First-principles data

At the r2SCAN level, the (310) surface plane of calcium cadmium oxide (Ca3CdO4) (space group Pm-3m) shows a surface energy of 1.1 J/m2.
At the band alignment in G0W0 (on r2SCAN's bands) level, Na6CaS4O16(001) (space group C2) (remark: from the mean of two faces 0.5 eV apart) shows an ionisation energy by G0W0 at the most stable face of 10.01 eV and an electron affinity by G0W0 of 0.64 eV.
According to r2SCAN, the (001) surface of Ge(CN2)2 (space group P-4n2) has a surface energy of 0.7 J/m2.
According to HSE06, BiSiAsO5 (space group P-1) has a computed band gap of 4.8 eV.